According to DFT (r2SCAN), HfCrGe (I4/mmm) has an unscreened plasma energy of the conduction electrons of 3.39 eV, a smallest eigenvalue of the unscreened plasma frequency tensor of 2.56 eV, a lowest plasmon energy of 18.02 eV, a solar absorptance αs (opaque) of 47 %, a visible light transmission (VLT) through a 10 nm film of 27 % and an energy width ΔE of the hyperbolic window of 0.00 eV.

According to DFT (r2SCAN), Fe2NiGe2 (Pmma) has an average net Bader charge per Fe atom of 0.19 e, an average net Bader charge per Ni atom of -0.10 e and an average net Bader charge per Ge atom of -0.14 e.

At the DFT (r2SCAN) level, Mg14SnBi (Amm2) shows an electron occupation of the 6p subshell per bismuth atom of 4.3 and a DOS-weighted average of E − EF over occupied Bi 6p states of -3.43 eV.

According to DFT (r2SCAN), VPd4Al (P4/mmm) has a reflectance (λ = 450 nm) of 56 %, a reflectance (λ = 550 nm) of 61 %, a reflectance (λ = 633 nm) of 64 % and a reflectance (λ = 650 nm) of 65 %.